TlScSe2 in P63/mmc by DFT (r2SCAN) => enthalpy of formation -1.46 eV atom⁻¹
monoclinic GaMnCsF7 in C2, No. 5, temperature: 300 by Boltzmann equation in PET-OMat, on a structure that the potential relaxed and DFT didn't (remark: without scattering by spins) => κ_L along b at room temperature (BTE, MLIP) 0.51 W/mK, c-axis lattice thermal conductivity at room temperature from the Boltzmann transport equation with a machine-learned potential 1.37 W/mK
rhombohedral NiMg4O5 in R-3m, No. 166 by r2SCAN+U => mean atomic volume 9.3 Å³ per atom
NaCuO2 in Cmcm by Boltzmann equation in r2SCAN+U => off-diagonal share of the phonon thermal conductivity at room temperature in an r2SCAN+U BTE calculation 5.21 %, κ_lat anisotropy (most conductive over least conductive direction) at room temperature calculated with r2SCAN+U 4.3, lattice thermal conductivity κ_l along the lowest-conductivity direction, calculated with r²SCAN+U at room temperature 3.80 W/mK, mean fractional phonon linewidth ⟨Γ/ω⟩ at room temperature from r²SCAN+U 2.7 %, average lattice thermal conductivity at room temperature from the Boltzmann transport equation with r2SCAN+U 8.25 W/mK